Calculated properties

At the SevenNet-0 (machine-learned potential) level, a neutral Mg vacancy (site 1 of 3) in Mg7Sb [P-6m2] (48-atom cell, Mg-rich) shows a ΔE_f of 0.57 eV.
At the r2SCAN+SOC level, monoclinic AsSb2Sc4Te [P2/m] shows an electronic DOS in a window of about ±0.4 eV centered on the Fermi energy of 0.342 states/eV per atom.
At the r2SCAN level, VCu8 [I4/mmm] (remark: not the ground state) shows an electronic DOS in a window of about ±0.4 eV centered on the Fermi energy of 0.493 states/eV per atom, a spin polarisation of the electronic states near the Fermi level of 25.43 % and a maximum site-projected spin moment of 2.104 Bohr magnetons.
At the PBEsol level, orthorhombic Rh5W [Amm2] shows a formation energy per atom of -0.15 eV atom⁻¹.
According to r2SCAN, Sn3Ge3Se4Te2 [Cm] has a cell parameter a of 18.45 Å, a b of 4.165 Å and a c lattice constant of 8.759 Å.
At the BEEF-vdW level, a 2D slab of monoclinic O4Sn3 [P21/c] (1 ML) shows an ionization energy of 5.52 eV.
At the PBEsol level, the (100) surface of FeCo3Ni2 [C2/m] (10.4 Å film) shows an E_vac − E_F of 4.80 eV.
At the PBEsol level, the point defect Pb(As) in trigonal ordered Hf0.5Ti0.5As0.5P0.5 [P-3m1] (1 in every 8 substituted) shows a ΔE_sub of 2.42 eV.
At the r2SCAN level, a neutral In-on-Ir antisite in IrInO4 [P2/c] (24-atom cell) shows a mean outward displacement of first-shell atoms from the defect site of 0.162 Å and a largest displacement of a host atom of 0.241 Å.
According to PBEsol, the point defect H(O) (site 2 of 3) in monoclinic Ba2F4O3W [Cc] (1 in every 12 substituted) has a total spin magnetic moment of the cell of 1 Bohr magnetons and a maximum site-projected spin moment of 0.324 Bohr magnetons.
According to r2SCAN+D3(BJ), a 2D slab of monoclinic Hf2S5TaTe [Cm] (1 ML) has a cleavage energy E_cl of 0.35 J/m^2.
At the MS-B86bl level, monoclinic F2O2Rb(100) surface [C2/m] (10.0 Å slab) shows an E_vac − E_F of 5.82 eV.
At the r2SCAN level, Mg substituting for In (next to 2 P and 2 Sb) in In2Ga3P2Sb3 [Cm] (1 in 6) shows a cell parameter a of 14.10 Å, a b of 4.205 Å, a c lattice constant of 10.41 Å, an average bond length at the dopant site (4 nearest neighbors) of 2.662 Å and a per-atom volume change ΔV/V_0 of -0.608 %.
At the r2SCAN level, Al substituting for B (3-fold site) in LaB3O6 [C2/c] (1 in 12) (remark: doubtful: the cell isn't fully relaxed) shows a calculated maximum bandgap in the neighbourhood of the Fermi energy of 5.264 eV and a calculated E_LUMO − E_HOMO of 5.264 eV.
According to vdW-DF3-opt1, the (100) surface of MoIr4Cu3Al4 [C2] (4.1 Å film) has an electronic DOS in a window of about ±0.2 eV centered on the Fermi energy of 0.798 states/eV per atom.
According to HSE06, the point defect Co(Cu) in wurtz-stannite Cu2HgSe4Si (1 in every 8 substituted) has a calculated E_LUMO − E_HOMO of 0.636 eV, a total spin magnetic moment of the cell of 2 Bohr magnetons and a maximum site-projected spin moment of 1.895 Bohr magnetons.
At the PET-OMat-S (machine-learned potential) level, the neutral point defect Vac(N) (site 6 of 6) in orthorhombic ordered Sc0.5Al0.5N [Pmm2] (48 atoms per supercell, pure elements as reference) shows a ΔE_f of 3.91 eV.
According to optB88-vdW, triclinic BrCrTe [P-1] has a maximum site-projected spin moment of 3.172 Bohr magnetons.
According to PBEsol, the point defect Au(Ag) (4-fold site) in tetragonal Ag2BaBiP [P4/nmm] (1 in every 16 substituted) has a ΔE_sub of -0.04 eV.
According to r2SCAN, the (311) surface of Po [Pm-3m] (8.0 Å film) has a mean NN distance of 3.069 Å, a z_max − z_min of the slab's atomic positions of 6.579 Å and a smallest interatomic separation of 2.978 Å.
According to PBEsol, TiRh2Si [I4/mmm] has a formation energy per atom of -0.94 eV atom⁻¹.
At the v2-sregTM level, MgScRh4 [F-43m] shows an electronic DOS in a window of about ±0.4 eV centered on the Fermi energy of 0.832 states/eV per atom.
According to vdW-DF3-opt1, the (010) surface of Y2Rh2In [Immm] (11.6 Å film) has an E_vac − E_F of 3.91 eV.
At the LDA level, beta-Al2TiO5 [Cmcm] shows a calculated maximum bandgap in the neighbourhood of the Fermi energy of 3.011 eV and a calculated E_LUMO − E_HOMO of 3.011 eV.